Ga6P5Sb (space group Cm), (010) surface, 17.6 Å film | HSE | surface energy γ: 0.89 J/m²
RuIr4Co3(110) surface (space group P4/mmm, no. 123), 7.5 Å thin film | GGA-PBEsol | near-Fermi-level density of states (DOS, window half-width ≈ 0.2 eV): 1.427 states/eV per atom | DOS spin polarization near EF: -12.78 % | largest local magnetic moment (spin contribution): 1.491 Bohr magnetons
Cu2AgAuGa4O8 (space group C2/m, no. 12) | GGA-PBEsol | aggregate compressional wave velocity VP: 5.662 km/s | vt (polycrystal): 2.801 km/s | Debye temperature ΘD from the average sound velocity: 415.9 K
NiCu2Al(11-20) surface (space group R3m, no. 160), 5.2 Å thin film | r²SCAN | surface energy γ: 1.68 J/m²
Na3BaSr2AsSb2 (space group Amm2) | DD-r2SCANH | calculated bandgap: 1.86 eV
SnN2 (space group Pa-3, no. 205), neutral vacancy on the N sublattice, periodic cell with 24 atoms | rVV10 | calculated gap between the highest occupied and lowest unoccupied levels: 0.000 eV
Rh3Ni3Cu2Al8 (space group P4/mmm), neutral Ni-on-Cu antisite, 32-atom cell, from the pure elements | GGA-PBEsol | E_f: -0.85 eV
Rh5Ge3 (space group Pbam, no. 55) | HSE | near-Fermi-level density of states (DOS, window half-width ≈ 0.4 eV): 0.386 states/eV per atom
BiSb3Se6 (space group P21/m) | r²SCAN | electron effective mass m*: 0.20 m₀
VPd3, slab cut parallel to the (111) plane, ~11 Å thick, outermost Pd replaced by Pt | GGA-PBEsol | vacuum work function: 5.34 eV
PbSnS2 (space group C2/m, no. 12), neutral vacancy on the S sublattice (site 4 of 4), 48-atom cell, μi = μi(pure element) | HSE (remark: doubtful: it includes the strain energy of another functional's geometry) | E_f: 1.70 eV
Ta5Si3 (space group Fmmm) | HSEsol | near-Fermi-level density of states (DOS, window half-width ≈ 0.4 eV): 0.281 states/eV per atom